Calculated properties

| crystal | space group | system | theory | remark | result |
|---|---|---|---|---|---|
| HgGeF3 | P-1 | - | r²SCAN+rVV10 shifted to the HSE06 gap | - | direct absorption at 589 nm 27 per μm |
| Li4Pt2AlGe | P-4m2 | - | r2SCAN | - | field gradient Vzz (Pt) 4.58 ×10²¹ V/m²; field gradient's asymmetry (Pt) 0.89 |
| tetragonal strontium titanium trioxide | - | Ti_{Sr} center | r²SCAN with HSE06 band edges | further charges may be stable; By its imaginary polar vibration the perfect crystal would distort at 0 K, and these numbers are for the undistorted form | transition level below conduction band (+2/+1) 0.57 eV |
| Ba5Si2N6 | P212121 | K on Ba's site, site 4a at 0.17 0.74 0.23, in equilibrium with the phases into which the crystal would decompose | r²SCAN with HSE06 band edges | - | formation energy with Fermi level in mid gap 1.11 eV |
| BiOF(001) [P4/nmm] on a TmNiSb(110) [F-43m] substrate | - | - | r²SCAN+rVV10 with HSE06 band edges | 4f levels left out; this method missed its lab check | conduction offset (film less substrate) 0.65 eV |
| AlOCl (aluminum chloride oxide) | Pmmn | p-type transport | HSE06 + SOC | - | Seebeck coefficient at 900 K (doping 1e+18 per cm³) 845 μV/K; Seebeck coefficient at 900 K (doping 1e+19 per cm³) 647 μV/K; Seebeck coefficient at 900 K (doping 1e+20 per cm³) 449 μV/K; Seebeck coefficient at 900 K (doping 1e+21 per cm³) 256 μV/K |
| Y3MgRuIr2Zn2 | Amm2 | - | r2SCAN | - | field gradient Vzz (Ir) 16.8 ×10²¹ V/m²; field gradient's asymmetry (Ir) 0.50; quadrupole coupling size (Ir) 332 MHz; highest NQR line (Ir) 173 MHz |
| Au2PtIn | P4/mmm | 197Au Mössbauer spectrum | r2SCAN | - | quadrupole splitting (Au) -1.52 mm/s; field gradient Vzz (Au) -13.1 ×10²¹ V/m²; field gradient's asymmetry (Au) 0.79 |
| DyIrSi3 | I4mm | - | r2SCAN | - | field gradient Vzz (Ir) -9.64 ×10²¹ V/m²; field gradient's asymmetry (Ir) 0.00; quadrupole coupling size (Ir) 190 MHz; highest NQR line (Ir) 95.1 MHz |
| CrPd2Ag | P4/mmm | - | r²SCAN + SOC | - | magnetic anisotropy constant -0.069 MJ/m³; magnetic anisotropy energy -0.027 meV per magnetic atom |
| AuSbAs2 | R3m | - | r2SCAN | - | field gradient Vzz (Au) -3.56 ×10²¹ V/m²; field gradient's asymmetry (Au) 0.00; quadrupole coupling size (Au) 47.1 MHz; highest NQR line (Au) 23.5 MHz |
| AlGaN2(010) [Pmc2_1] [wurtzite (10-10)] on a PbSe(100) [Fm-3m] substrate | - | - | r²SCAN+rVV10 with HSE06 band edges | this method missed its lab check | conduction offset (film less substrate) 2.49 eV |
| Ni6Pt2Sb | P-1 | - | r2SCAN | - | field gradient Vzz (Pt) 7.52 ×10²¹ V/m²; field gradient's asymmetry (Pt) 0.50 |
| CdIn4As4S | R3m | - | r²SCAN+rVV10 | - | vibrational free energy (200 K) -2 meV/atom |
| Fe4CoIr5 | Pmmm | - | r²SCAN + SOC | - | orbital moments (spins along b, Co) 0.041 μB |
| Ti2Co3Zn2 | R-3m | - | r²SCAN + SOC | - | magnetic anisotropy constant 0.057 MJ/m³; magnetic anisotropy energy 0.011 meV per magnetic atom |
| Pd5AuBi2 | Pmma | - | r2SCAN | - | field gradient Vzz (Au) 1.60 ×10²¹ V/m²; field gradient's asymmetry (Au) 0.28; quadrupole coupling size (Au) 21.2 MHz; highest NQR line (Au) 10.7 MHz |
| K2NpI2Cl4 | C2/m | - | r²SCAN+rVV10 | - | electron mass (at 23° from the normal to the ab plane) 13 m_e; electron mass (along b) 36 m_e |
| double perovskite Cs2NaInF6 | - | p-type transport | HSE06 + SOC | The holes are so heavy that they may hop rather than move in bands, which the calculation assumes | highest power factor over relaxation time (300 K) 16 ×10¹⁰ W/(m K² s); highest power factor over relaxation time (600 K) 21 ×10¹⁰ W/(m K² s); highest power factor over relaxation time (900 K) 22 ×10¹⁰ W/(m K² s) |
| CrVO4-type thallic phosphate | - | p-type transport | HSE06 + SOC | - | Seebeck coefficient at 600 K (doping 1e+18 per cm³) 724 μV/K; Seebeck coefficient at 600 K (doping 1e+19 per cm³) 526 μV/K; Seebeck coefficient at 600 K (doping 1e+20 per cm³) 330 μV/K; Seebeck coefficient at 600 K (doping 1e+21 per cm³) 151 μV/K |
| Zn2Te3O8 | C2/c | C on O's site, site 8f at 0.24 0.52 0.46 | r²SCAN with HSE06 band edges | - | transition level above valence band (0/-2) 2.58 eV; transition level below conduction band (0/-2) 2.17 eV |
| BaAg2GeSe2S2 | C2 | - | r²SCAN+rVV10 | - | rms displacement along one axis at 298 K (Ag) 0.170 Å; rms displacement along one axis at 298 K (Ba) 0.116 Å; rms displacement along one axis at 298 K (Ge) 0.101 Å; rms displacement along one axis at 298 K (Se) 0.114 Å; rms displacement along one axis at 298 K (S) 0.116 Å |
| Mg2FeCoGe2 | Ibam | - | r²SCAN + SOC | - | magnetic anisotropy constant 0.65 MJ/m³; magnetic anisotropy energy 0.20 meV per magnetic atom |
| FePd2 | Immm | - | r²SCAN + SOC | - | orbital moments (spins along c, Fe) 0.066 μB; orbital moments (spins along c, Pd) 0.033 μB; orbital moments (spins along b, Fe) 0.057 μB; orbital moments (spins along b, Pd) 0.026 μB |